GFN1-xTB (tight binding) predicts that In3Ga4P7 (space group #160) has a shear modulus (Hill average) of 32.95 GPa, a Young's modulus (Hill average) of 85.57 GPa, an elastic constant C11 of 116.7 GPa, an elastic constant C12 of 46.87 GPa, an elastic constant C13 of 43.23 GPa and an elastic constant C33 of 137.6 GPa.

PBEsol gives InGa2AlO6 (space group #146) a shear modulus (Hill average) of 89.57 GPa, a Young's modulus (Hill average) of 234.5 GPa, an elastic constant C11 of 363.0 GPa, an elastic constant C12 of 167.0 GPa and an elastic constant C13 of 120.6 GPa.